Simulation summary

Cr2Ti2O7 (P-1) was studied in HSE06, on the structure from r2SCAN+U, of the electrons alone, at long wavelengths, where its index of refraction equals 2.306 and its refractive index anisotropy (Δn) equals 0.131. Within r2SCAN, the (11-20) surface of NiGa3 (P-3m1) (no spin) is found to have a vacuum work function of 4.62 eV. CdSe2 (Pbca, No. 61) was studied in r2SCAN+rVV10, where its average volume per atom equals 24.7 A^3/atom. A neutral Te vacancy in Li5SbTe (P4/mmm, No. 123) was studied in r2SCAN+rVV10, where its ΔM_tot per vacancy equals 0.00 Bohr magnetons.